Calculated properties

DFT (r2SCAN) gives an O atom (bonded to 3 Ga; 2.83 Å from the defect) at an O vacancy with one H 2.8 Å away (charge -1; as H on metal; the missing O was bonded to 3 Ga; the metals nearest to the vacant site are Ga at 1.5 Å, Ga at 1.7 Å, Ga at 2.2 Å, Ga at 3.2 Å and Ga at 3.3 Å) in amorphous In-Ga-O with In:Ga = 1:5 (remark: not checked against measurements; a learned potential made the glass; metals trap two of the electrons, and in HSE06 such forms are almost never as stable as charge +1; without the cell's charged background, about 0.2 eV higher per unit of positive charge; with the core hole its sign may differ) an initial-state O 1s binding-energy shift (relative to its element's mean in the defect-free film) of -0.12 eV and an initial-state O 1s binding-energy shift (relative to the same atom without the defect) of 0.10 eV.